Simulation summary

Sr3Zn2Sn4, (110) film, about 9 Å thick (on the ordered crystal's own axes), with Si for the outermost Sn by PBEsol -> E_vac − EF 3.05 eV
PdIr₂Si₂ (100) (P4/mbm), 7.0 Å thick by r²SCAN -> E_vac − EF 5.03 eV
Ga₃NiIr₂Ti₃ (10-10) (P-62m), 18.4 Å thick by r²SCAN-L -> E_vac − EF 4.26 eV
Zn₂Pt₂Ba (100) (I4/mmm), 4.3 Å thick by HSE12s -> E_vac − EF 3.44 eV
Cu₅Au₂Pd₄ (100) (C2/m), 12.8 Å thick by r²SCAN+SOC -> E_vac − EF 4.69 eV
TaMoSe4 (Pmma), sheet, 4 layers by r²SCAN+rVV10+SOC -> E_vac − EF 5.64 eV
Ir2Cu3 (R-3m), (10-11) surface, 4.6 Å film by LDA -> E_vac − EF 5.16 eV
Al₄Pd₃Mn (110) (P4/mmm), 10.5 Å thick by HSE06 (remark: doubtful) -> E_vac − EF 4.75 eV
RhIrW₂ (100) (I4/mmm), 5.8 Å thick by rMS-RPBEl -> E_vac − EF 4.55 eV
Cr₂Ti₂C₃N (11-20) (R-3m), 4.4 Å thick by HSE06 -> E_vac − EF 4.22 eV
GaZn₄Ca₅ (101) (P4/mmm), 7.1 Å thick by r²SCAN+SOC -> E_vac − EF 3.12 eV
LaPtInGa2 (P4/nmm), (100) surface, 4.4 Å film by r²SCAN -> E_vac − EF 3.75 eV
Cu₅Ta (110) (P4/mmm), 3.8 Å thick by r²SCAN+D3(BJ)-ATM+SOC -> E_vac − EF 4.42 eV
IrCaB (110) (C2/m), 10.9 Å thick by LDA -> E_vac − EF 3.33 eV
Ga₂Mo₃VC₂ (11-20) (P3m1), 6.0 Å thick by HSE06 -> E_vac − EF 3.83 eV
TaW3Si8 (C2/m), (001) surface, 7.9 Å film by PBEsol -> E_vac − EF 4.36 eV
In₂AuNiPd (11-20) (P3m1), 4.3 Å thick by r²SCAN -> E_vac − EF 4.43 eV
InAgBa₄ (101) (P4/mmm), 7.9 Å thick by r²SCAN+SOC -> E_vac − EF 2.37 eV
Mg₄Ca₃ (110) (I4/mmm), 7.9 Å thick by PBEsol -> E_vac − EF 3.22 eV
InNiCoSb (100) (P2₁), 4.9 Å thick by r²SCAN+SOC -> E_vac − EF 4.48 eV
NbSiSb (P4/nmm), (100) surface, 3.6 Å film by LDA -> E_vac − EF 4.57 eV
AuAgSn2 (P21/m), (001) surface, 21.1 Å film by HSEsol -> E_vac − EF 4.24 eV
ZnPtSr (100) (P4/nmm), 10.8 Å thick by HSE06 -> E_vac − EF 2.94 eV
GaNiFeNb (100) (I-4m2), 5.8 Å thick by r²SCAN -> E_vac − EF 4.24 eV